Computed values

A surface Si atom (bonded to 4 O; 3.1 Å below the adsorbate-free surface's top heavy atom) beside reacted Hf(OiPr)4 (split into C9H21HfO3 (on O) and C3H7O (on Si)) on amorphous SiO<sub>2</sub> surface with Si-CH<sub>3</sub> species at an areal density of 4.1 nm⁻² (0.34 nm⁻² coverage) was studied in r2SCAN ΔSCF on r2SCAN+rVV10 geometries (remark: its lab check passed, but had no case like this; one small patch, and a learned potential made the glass; other products may be lower), where its binding energy E<sub>b</sub> of the silicon 2p3/2 level with respect to the vacuum level of the surface without adsorbates (calibrated to one measured line) equals 108.14 eV, its ΔE<sub>B</sub>(Si 2p3/2) relative to the substrate line equals 0.05 eV, its initial-state Si 2p3/2 chemical shift referenced to the substrate signal equals 0.07 eV and its final-state (screening) contribution to the Si 2p3/2 binding energy shift from the substrate line equals -0.02 eV.
Within r2SCAN, the 17 O atoms (those within 4 Å of the defect) at an O vacancy with one H 3.1 Å away (charge -1; as H on metal; the missing O was bonded to 3 In; the metals nearest to the vacant site are In at 1.5 Å, In at 2.1 Å, In at 2.4 Å, Zn at 2.4 Å and In at 3.6 Å) in amorphous In-Zn-O with In:Zn = 2:1 (remark: not checked against measurements; a learned potential made the glass; it may ionize in a larger cell; metals trap two of the electrons, and in HSE06 such forms are almost never as stable as charge +1; includes a lasting rearrangement of the glass; without the cell's charged background, about 0.2 eV higher per unit of positive charge) is found to have an average initial-state O 1s BE shift vs. the same atoms in the defect-free cell of 0.04 eV.
In on C's site in C (Fd-3m) (charge 0, spin 1/2, about C3v symmetry, nucleus: C with 3 C at 1.49 Å and 1 In at 1.95 Å, with the most spin) was studied in HSE06, where its carbon-13 contact hyperfine coupling equals 61.8 MHz, its dipolar ¹³C hyperfine coupling constant T (A∥ = a<sub>iso</sub> + 2T) equals 53.4 MHz, its Voronoi spin population of the atom equals 0.434 electrons, its integrated s spin density inside the atomic PAW sphere equals 0.018 electrons and its atomic p spin population ρ<sub>p</sub> (PAW sphere) equals 0.289 electrons.
Within PBEsol, the band of the symmetric N-H stretch of hydrogen-bonded NH2 bonded to Ru and Si (one mode per cell) at the reacting site after the step Ru(dmbd)(CO)3 → Ru(dmbd)(CO)2* + CO (dmbd = 2,3-dimethylbutadiene) on β-Si<sub>3</sub>N<sub>4</sub>(0001) with 6.0 NH<sub>2</sub>/nm² and 6.0 NH/nm² (slab model with a cell area of 1.5 nm²) (remark: such values missed their lab check in r2SCAN+rVV10; the product may have lower forms) is found to have a harmonic vibrational wavenumber ν̃ of 3224 cm-1.
Within r2SCAN-D4//ωB97X-D3(BJ), the gas-phase dissociative ionization e⁻ + Hf(SMe)4 → Hf(SMe)3 + SMe⁺ (rearranged) + 2 e⁻ (remark: not checked against measurements) is found to have a reaction threshold energy from thermochemistry at 0 K of 11.87 eV.
Within HISS, the Ca<sub>Hf</sub>–H<sub>i</sub> center in monoclinic HfO<sub>2</sub> (P2<sub>1</sub>/c) (total magnetic moment 1 μB for q = +2 and 0 μB for q = +1) (remark: the same atoms are lower as another defect; such values missed their lab check) is found to have an effective mode energy in charge state +2, one-dimensional +2/+1 configuration coordinate of 27 meV, a relaxation energy in charge state +1, from the equilibrium geometry of charge state +2 of 1.48 eV, a Huang–Rhys factor S for relaxation in charge state +1 from the geometry of charge state +2 of 45, an effective mode energy in charge state +1, one-dimensional +2/+1 configuration coordinate of 29 meV and a PL band width W(0 K) for electron capture by the +2 state of 0.56 eV.
Within rev-vdW-DF2, RuCl2(CO)3 adsorbed on Zn-precovered Ru(0001) with 15.7 Zn atoms per nm² (surface cell area 1.02 nm²) (remark: this method missed its lab check on clean surfaces; it may split as it lands) is found to have an adsorption energy (negative values indicate binding) of -2.19 eV.
Within LAK on r2SCAN geometries, an O atom (bonded to 2 Ga and 1 Zn; to 2 Ga without the defect; 3.81 Å from the defect) at an O vacancy holding two H (charge 0; as two H on metals; the missing O was bonded to 2 Ga and 1 Zn; nearest metals Ga at 1.7 Å, Zn at 1.8 Å, Ga at 2.1 Å, Ga at 3.0 Å and Ga at 3.3 Å) in amorphous Ga-Zn-O with Ga:Zn = 2:1 (remark: such values missed their lab check; a learned potential made the glass) is found to have an electric quadrupole coupling constant C_Q of the O-17 nucleus of -4.89 MHz.